Calculations on BTeZr2 (P6_3/mmc) with r2SCAN yield a lattice constant a of 3.661 Å, a lattice constant c of 13.38 Å, a density of 6.861 g/cm³ and a mean distance to the nearest neighbour of 2.586 Å.